Computed values

Co(CH2CHCH2)(CO)3 adsorbed on Co/Si-terminated CoSi(100) precovered with 14.1 Si per nm² (1.56 nm² cell) was studied in RPBE//rev-vdW-DF2 (remark: the same calculation in rev-vdW-DF2 missed its lab check on clean surfaces; the surface itself rearranges; an adsorbed state may be short-lived), where its ΔE_ads relative to the clean surface (positive = weaker adsorption) equals 0.66 eV. Mg_{B} in c-boron nitride (total magnetic moment 2 μB for q = +1 and 1 μB for q = 0) was studied in DD-r2SCAN (remark: from an extrapolated curve; such values missed their lab check), where its relaxation energy in charge state +1, from the equilibrium geometry of charge state 0 equals 0.37 eV and its Huang–Rhys factor on the q = +1 potential energy surface, starting from the q = 0 structure equals 3.4.